formula  symmetry  functional  remark  magnetization M [μB per atom]
Os4Ir  I4/m  r2SCAN meta-GGA  -  0.00
Y4O6F2  R-3m, #166  r2SCAN meta-GGA  -  0.00
Hf3Si  P4_2/n, #86  r2SCAN meta-GGA  -  0.00
Mg4Sb2O9  P-3c1  r2SCAN meta-GGA  -  0.00
VTi15Si8  P-3m1, #164  r2SCAN meta-GGA  -  0.02
MgSnSe2  Pnma  r2SCAN+rVV10  -  0.00
BiW2S4Cl2F  P1  r2SCAN meta-GGA  -  0.00
BaBeO2  Fmmm  r2SCAN meta-GGA  -  0.00
Pt2MgSc  Fm-3m, #225  r2SCAN meta-GGA  -  0.00
BiSnTa8  P4mm, #99  r2SCAN+rVV10  -  0.00
MoO3  Pa-3  r2SCAN+U  -  0.00
BeB2O4  I-4  r2SCANh  -  0.00
HgCuW4Ta4  C2/m, #12  r2SCAN meta-GGA  -  0.00
Sc3O  R-3m  r2SCAN meta-GGA  the magnetic order is undecided  0.09
PaAgO3  Pnma, #62  r2SCAN meta-GGA  -  0.00
InMg3LiO5  Cmcm, #63  r2SCAN+rVV10  -  0.00
Ti12SiO4N12  I-43m, #217  r2SCAN meta-GGA  -  0.00
Pd6Ba2Si  R-3m, #166  r2SCAN meta-GGA  -  0.00
CuTcO4  P-3  r2SCAN+U+rVV10  -  0.00
Zn3TeO6 (zinc orthotellurate)  R-3, #148  r2SCAN+rVV10  -  0.00
MoMn3N4  Pmn2_1, #31  HSE06 hybrid DFT  -  0.00
Ho3Pd2Ge3  Cmcm  r2SCAN meta-GGA  4f moments left out  0.00
Mn15O16  Cmmm  r2SCAN+U  -  0.10
Li2BeSiO4 (lithium beryllium silicate)  I-42m, #121  r2SCAN+rVV10  -  0.00